{"formula": "slab model of the orthorhombic Pca21 Hf0.5Zr0.5O2 (111) surface (free-standing, 6 cation layers)", "case": "polar axis c, Hf and Zr in alternate planes, with 1 × (OH⁻ added on the positive face and H⁺ added on the negative face), doped with 1 La for Hf and 1 interstitial H per 45 Å² cell, dopants in the outermost cation layer at the polarization's negative face", "xc": "r2SCAN on r2SCAN+rVV10 geometries", "remark": "not checked against measurements", "E_sol (from H2O and hexagonal La2O3, releasing m-HfO2) [eV per La]": -1.817}
{"formula": "the reaction Ir(hfac)(CO)2* → Ir(CO)2* + hfac* on Ir(211) precovered with 7.7 CO per nm²", "case": "1.82 nm² cell, hfac: hexafluoroacetylacetonate", "xc": "rev-vdW-DF2", "remark": "this method missed its lab check on clean surfaces' barriers; it may split as it lands; only an estimate, as no saddle converged", "transition-state energy relative to the adsorbed reactant [eV]": 0.41}
{"formula": "aqueous cleavage of the Si-Si bond of SiH2-SiH2 in the ring SiH2(SiH2)4 (a cluster model of amorphous silicon) by water", "case": "direct mechanism in pure water, no adduct, 3 extra explicit H2O", "xc": "LC-ωPBE-D3(BJ)/SMD//B3LYP-D4", "remark": "this method missed its lab check; the change with temperature is unreliable", "log10 of the Eyring rate constant per bond (s⁻¹) in pure water at 80 °C": -7.1, "log10 of the Eyring rate constant per bond (s⁻¹) in pure water at 160 °C": -5.0}
{"formula": "H2O* + Cl* → HCl* + OH* over Mo(110) at an Cl precoverage of 8.9 per nm²", "case": "lateral cell area: 1.12 nm²", "xc": "rev-vdW-DF2", "remark": "this method missed its lab check on clean surfaces' barriers; the layer rearranges into a higher form than its reference, and a lower one may exist", "activation barrier with respect to the separately adsorbed reactants [eV]": 0.59, "transition-state energy relative to the separately adsorbed products [eV]": 0.67}
{"formula": "hydroxylated (101) face of α-cristobalite SiO2 with 4.9 OH nm⁻² present as single silanols", "case": "band of the torsion of OH bonded to Hf (one mode per cell) at the reacting site before the step Hf-O-H* + AlMe3 → Hf-O-AlMe2* + CH4 (earlier: HfCl4 binds at O-H and loses Cl as HCl, then H2O replaces the grafted group's Cl with OH, releasing HCl (three times)), A_cell = 1.6 nm²", "xc": "r2SCAN+rVV10", "remark": "less sure, as it couples to atoms that were held", "assigned motion's contribution to the vibrational band [%]": 76}
{"formula": "amorphous InGaZnO_x (In/Ga/Zn molar ratio 2/1/2)", "case": "Zn atom (bonded to 5 O at 1.93 to 2.14 Å), pristine structure from quench run 5", "xc": "r2SCAN with semicore states", "remark": "such values missed their lab check; a learned potential made the glass", "C_Q (e²qQ/h) of ⁶⁷Zn [MHz]": -12.2}
{"formula": "H-terminated Si(111) (one H per top-layer Si atom)", "case": "O atom (in C2H2F3O2; bonded to C, and to Si of the surface) of reacted CF3COOH (turned into C2H2F3O2 (with H from the slab, on Si)), surface concentration Γ = 0.87 nm⁻²", "xc": "PBEsol ΔSCF on r2SCAN+rVV10 geometries", "remark": "other products may be lower", "O 1s core-level binding energy (CLBE, from the surface's pre-adsorption vacuum level, aligned to one measured peak) [eV]": 536.88}
{"formula": "the second intermediate in the aqueous cleavage of the Si-N bond of Si(NH2)F2-N(SiH3)2 (a cluster model of silicon nitride) by HF2⁻ with NH4⁺", "case": "3 further explicit waters, etchant at 1 mol/L, its parts already together, associative path; at this point: adduct", "xc": "B3LYP-D4/C-PCM", "interatomic distance r(Si-N) for the bond to the departing group [Å]": 1.722}
{"formula": "Al(EtCp) adsorbed on Al/Ru-terminated RuAl(110)", "xc": "rev-vdW-DF2", "remark": "this method missed its lab check on binding energies", "adsorption free energy in the harmonic approximation at 200 °C and 10 Pa [eV]": -1.83, "adsorption free energy in the harmonic approximation at 300 °C and 10 Pa [eV]": -1.55, "adsorption free energy in the harmonic approximation at 400 °C and 10 Pa [eV]": -1.27}
{"formula": "H-passivated GaN(0001), except at the reaction site", "case": "reaction SiH3* + H* → SiH4(g) (recombinative desorption) at two neighbouring top atoms (Ga-SiH3 and Ga-H), 3/4 ML H, 1.05 nm² supercell", "xc": "r2SCAN+rVV10", "remark": "not checked against measurements; the surface rearranged as it relaxed", "reaction energy with products at infinite separation [eV]": 2.57, "reaction energy, final state = products on the surface before desorption [eV]": 2.12, "product desorption energy [eV]": 0.46}
{"formula": "H_i close to the Si(001)–HfO2 boundary", "case": "0.7 Å into the amorphous HfO2 from interface 1, the upper (001) face of Si against HfO2, bonded to 1 O at charge +1, bonded to 1 Hf + 1 Si at charge -1", "xc": "DFT (r2SCAN)", "remark": "one site in one model; one charge is only metastable; its depth differs with its charge; the same calculation in HSE06 missed its lab check", "thermodynamic charge-state transition energy (+1/-1) from the top of the silicon valence band [eV]": 1.04}
{"formula": "θ-Al2O3", "sg": "C2/m", "case": "Ga on Al's site next to Mg on Al's site, charge +1, spin 1, on the Al site with 4 O at a mean 1.77 Å and the Al site with 6 O at a mean 1.93 Å, about C1 symmetry, nucleus: Al with 4 O at 1.73 to 1.83 Å, 3.56 Å from the atom with the most spin", "xc": "hybrid DFT (HSE06)", "remark": "the isotropic part lacks core polarization", "smallest-magnitude principal component of A(²⁷Al) [MHz]": -9.94, "aluminum-27 A-tensor principal value ranked second by magnitude [MHz]": -11.6, "principal ²⁷Al hyperfine coupling of largest magnitude [MHz]": -12.0}
{"formula": "4H-SiC", "sg": "P63mc", "case": "As on Si's site next to P on Si's site, 4H polytype, charge 0, on the Si site with 4 C at 1.88 to 1.89 Å and the Si site with 4 C at 1.89 to 1.90 Å, atom: P with 4 C at 1.67 to 1.94 Å, part of the defect", "xc": "PBEsol ΔSCF on r2SCAN geometries", "remark": "such values missed their lab check, which had only other elements", "P 2p BE shift referenced to the phosphorus-on-silicon defect with charge +1 [eV]": -1.23}
{"formula": "fluorinated (-111)-oriented surface of monoclinic-phase HfO2 with fluorine at 18.3 atoms per square nanometre", "case": "recoil ejection of HfF from the surface, kick along the outward surface normal applied to HfF as a unit, 3 Hf-O and 4 Hf-F surface bonds, Hf 1.78 Å beneath the topmost atom, 1.31 nm² supercell, T = 0 K", "xc": "PBEsol on r2SCAN geometries", "remark": "not checked against measurements", "neutral HfF removal energy at frozen geometry [eV]": 19.78}
{"formula": "elementary step Si3H8* → SiH3SiH2SiH2* + H* on the Si termination of NbSi2(10-12) at 16.9 nm⁻² Nb precoverage", "case": "lateral cell area: 1.53 nm²", "xc": "r2SCAN+rVV10//rev-vdW-DF2", "remark": "the same calculation in rev-vdW-DF2 missed its lab check on clean surfaces' barriers; the surface itself rearranges; the layer rearranges into a lower form than its reference; an adsorbed state may be short-lived; the layer is metastable; no saddle, as the path falls straight to the products; a reactant or product has no intact minimum; further bonds break past the saddle", "highest energy on the proposed pathway, referenced to products adsorbed on separate slabs [eV]": 2.77}
{"formula": "Sn substituting for Ir at the Σ3 (112)[1-10] symmetric tilt grain boundary in IrAl with the CsCl structure", "case": "A = 0.88 nm² per solute", "xc": "DFT (PBEsol)", "remark": "not checked against measurements", "impurity segregation energy at the most favourable site with respect to a substitutional lattice site in bulk IrAl (negative = exothermic) [eV]": -1.48}
{"formula": "cubic Y2O3", "sg": "Ia-3", "case": "V_Y–Hf_Y, charge -2, on the Y site with 6 O at 2.28 Å and the Y site with 6 O at 2.25 to 2.33 Å, atom: O with 1 Hf at 2.07 Å, 2 Y at 2.18 to 2.19 Å and 1 O at 2.69 Å, 2.1 Å from the defect", "xc": "HSE06 ΔSCF on r2SCAN geometries", "remark": "such values missed their lab check", "O 1s XPS chemical shift relative to the defect-free host [eV]": -0.79}
{"formula": "amorphous InGaZnO_x (In/Ga/Zn molar ratio 3/2/1)", "case": "O atom (bonded to 1 In, 1 Ga and 1 Zn; 3.24 Å from the defect) at an O vacancy holding one H (charge +1; as H on metal; the missing O was bonded to 1 In, 2 Ga and 1 Zn; nearest metals Ga at 1.8 Å, In at 2.0 Å, Ga at 2.6 Å, Zn at 3.1 Å and Ga at 3.2 Å)", "xc": "DFT (r2SCAN)", "remark": "not checked against measurements; a learned potential made the glass; without the cell's charged background, about 0.2 eV higher per unit of positive charge; with the core hole its sign may differ", "initial-state O 1s binding energy relative to the average for oxygen in the defect-free film [eV]": -0.20, "ΔEB(O 1s, initial state) with respect to the same site in the defect-free cell [eV]": 0.17}
{"formula": "clean (10-10) surface of AlN", "case": "O atom (in C6O5W; bonded to C, and to Al of the surface; O-C 1.21 Å, O-surface Al 1.94 Å) of reacted W(CO)6 (split into C6O5W (on Al and N) and O (on Al)), surface concentration Γ = 1.08 nm⁻²", "xc": "r2SCAN ΔSCF on r2SCAN+rVV10 geometries", "remark": "its lab check passed, but had no case like this; other products may be lower", "O 1s core-level binding energy (CLBE, from the surface's pre-adsorption vacuum level, aligned to one measured peak) [eV]": 537.97}
{"formula": "vitreous GeSe", "case": "reaction Ge-Se + HCl → Ge-Cl + H-Se of one molecule with one Ge-Se bond, for a representative 2.43 Å Ge–Se bond, attacked Ge coordinated by 2 Se and 1 Ge, leaving Se by 2 Ge, Ge–Se–Ge angle 104°", "xc": "transition-state theory on r2SCAN+rVV10", "remark": "not checked against measurements; a learned potential made the glass; may be several orders of magnitude too high; the attacked bond doesn't fully break; no tunnelling or back reaction", "decadic logarithm of the rate coefficient in s⁻¹ for a molecule in the site neighbouring the bond at 25 °C": 3.0, "log10 of the rate in s⁻¹, normalized per bond, at the equilibrium gas loading for 1 bar and 25 °C": -9.6}
{"formula": "elementary step NH3(ads) + Br(ads) → NH2(ads) + HBr(ads) on the Si-terminated (110) surface of Mo5Si3", "xc": "harmonic transition-state theory on rev-vdW-DF2", "remark": "this method missed its lab check on barriers", "200 °C forward rate constant per site at unit coverages, log10(k/s⁻¹)": -3.2, "300 °C forward rate constant per site at unit coverages, log10(k/s⁻¹)": -0.5, "400 °C forward rate constant per site at unit coverages, log10(k/s⁻¹)": 1.4, "log10 of the backward rate constant in site⁻¹ s⁻¹ at 300 °C and unit coverages": 8.3}
{"formula": "scission of the Si-N bond of Si(NH2)3-NH2 (a Si3N4 model cluster) by OH⁻ in aqueous solution", "case": "no extra explicit waters, [etchant] = 1 mol/L, by an associative mechanism", "xc": "PBE0-D3(BJ)/SMD//B3LYP-D4", "remark": "this method missed its lab check; with so few waters the barrier may be far off; ωB97M-V's Si-N barriers are far below those from measured etch rates", "maximum Gibbs energy rise from the reactants or any minimum to a later transition state at 25 °C [kJ mol⁻¹]": 79.4, "log10 of the per-bond transition state theory rate in s⁻¹ at 25 °C in 1 M etchant": -1.1}
{"formula": "GaAs", "case": "V_As–Ga_As, charge +2, spin 1/2, about Cs symmetry, nucleus: As with 4 Ga at 2.44 to 2.47 Å, 3.99 Å from the atom with the most spin, mean of 2 alike", "xc": "hybrid DFT (HSE06)", "remark": "probably depends on the cell's size; the isotropic part lacks core polarization; in a test radical the isotropic part was over 25% off the all-electron value", "⁷⁵As hyperfine principal component A1 (ordered by increasing magnitude) [MHz]": 17.7, "⁷⁵As A-tensor principal value (second largest in magnitude) [MHz]": 20.1, "principal HFCC A(⁷⁵As), greatest in magnitude [MHz]": 99.0}
{"formula": "phosphosilicate glass (PSG) with P:Si = 1:8 (Si32P4O74 model)", "case": "reaction P=O + H2 → P(H)-OH of one molecule with one P=O bond, attack on P with 4 O ligands, at one double bond of length 1.46 Å selected for a low TS, its O attached to 1 P", "xc": "r2SCAN+rVV10", "remark": "barely checked against measurements; the glass is a bond-switching model; other bonds change too; probably about 0.2 eV too low, to judge by coupled cluster on molecules; the highest of 2 saddles", "barrier height ΔE‡ relative to the infinitely separated molecule and glass [eV]": 1.62, "barrier to reaction from the molecule's energetically most favourable state beside the bond [eV]": 1.66}
{"formula": "amorphous ternary oxide containing gallium and zinc in a mole ratio of 1 to 2", "case": "Zn atom (bonded to 4 O; 3.60 Å from the defect) at interstitial H (charge -1; as H on metal; nearest metals Ga at 1.7 Å, Zn at 1.7 Å, Ga at 2.6 Å, Zn at 2.9 Å and Zn at 3.3 Å)", "xc": "DFT (r2SCAN)", "remark": "not checked against measurements; a learned potential made the glass; usually not the lowest form at this charge; without the cell's charged background, about 0.2 eV higher per unit of positive charge; with the core hole its sign may differ", "initial-state Zn 1s binding energy relative to the average for zinc in the defect-free film [eV]": -0.02, "ΔEB(Zn 1s, initial state) with respect to the same site in the defect-free cell [eV]": 0.06}
{"formula": "HfF2* + H* → HfF* + HF* step on the (100) surface of HfN with mixed Hf/N termination", "xc": "RPBE//rev-vdW-DF2", "remark": "freeing the products takes more than this barrier; the path's real top is probably higher; only an estimate, as no saddle converged; a reactant or product has no intact minimum", "activation barrier with respect to the separately adsorbed reactants [eV]": 3.08}
{"formula": "Al(CH3)F2 adsorbed on Al-terminated NiAl(100)", "xc": "detailed balance with unit sticking on optB88-vdW//rev-vdW-DF2", "remark": "the same calculation in rev-vdW-DF2 missed its lab check on binding energies", "log10 k_des (s⁻¹) at 200 °C": -9.7, "log10 k_des (s⁻¹) at 300 °C": -5.1, "log10 k_des (s⁻¹) at 400 °C": -1.9}
{"formula": "bond-breaking step CH3CH(CH3)OH* → CH3CH(CH2)OH* + H* on fluorine-precovered ruthenium (0001), 11.8 F nm⁻²", "case": "lateral cell area: 1.02 nm²", "xc": "harmonic transition-state theory on r2SCAN+rVV10//rev-vdW-DF2", "remark": "the same calculation in rev-vdW-DF2 missed its lab check on clean surfaces' barriers; the barrier may be too high, as the path starts above the reactants' lowest state; any barrier to entering the layer is left out; may be too fast, as any rise to the separated fragments isn't counted", "log10(sr) at 300 °C, with sr the reactive sticking coefficient without blocking by the layer": -2.5}
{"formula": "reaction Ni(CH2CHCH2)(Cp)* → Ni(CH2CHCH2)* + (Cp)* on Ni/Si-terminated NiSi(111) precovered with 7.8 Ni per nm²", "case": "lateral cell area: 1.16 nm²", "xc": "optB88-vdW//rev-vdW-DF2", "remark": "the same calculation in rev-vdW-DF2 missed its lab check on clean surfaces' barriers; the clean surface was searched harder than the layer; only an estimate, as no saddle converged; it binds differently on the clean surface; the clean surface's value is doubtful", "change in transition-state energy from the clean surface, with both energies relative to the gas [eV]": -1.83}
{"formula": "amorphous InGaZn4O7 capped with amorphous Al2O3", "case": "Al atom (bonded to 4 O at 1.70 to 1.80 Å; 2.7 Å from the defect's centre; 1.4 Å into the amorphous InGaZn4O7 from the interface) at an O vacancy with added N (charge +2; spin moment 1 μB; 0.6 Å into the amorphous InGaZn4O7 from the interface) in a stack", "xc": "r2SCAN ΔSCF on HSE06 geometries", "remark": "atoms' shifts narrowly missed their lab check; one small model of the interface; the mean of any spin-split line; includes a wider rearrangement of the stack; the frozen core made Al's shifts 12% off in test molecules", "change in the same atom's Al 2p binding energy on introducing the defect [eV]": 0.44}
{"formula": "interstitial Sn in amorphous La2O3", "case": "q = +2, cell-to-cell mean", "xc": "DFT (r2SCAN)", "remark": "not checked against measurements; a learned potential made the glass; a saddle is unconfirmed; a lower path may be missing; the glass settles at the lowest site, which raises the barrier", "ΔE‡ for 10 Å migration from the lowest-energy site [eV]": 5.03}
{"formula": "amorphous InGaZnO4 with 6.9 OH per nm²", "case": "band of the skeletal bend at Si bonded to Cl, two O and Si (mixed with the symmetric Si-Cl stretch of Cl bonded to Si; one mode per cell) at the reacting site after the step O-Si(SiCl3)Cl2* + H2O → O-Si(SiCl3)Cl(OH)* + HCl (earlier: Si2Cl6 binds at O-H and loses Cl as HCl; SiCl3 = trichlorosilyl), 1.2 nm² cell", "xc": "rev-vdW-DF2", "remark": "not checked against measurements; one small patch, and a learned potential made the glass; the product may have lower forms", "infrared band strength per cell for out-of-plane polarisation [km/mol]": 6.8}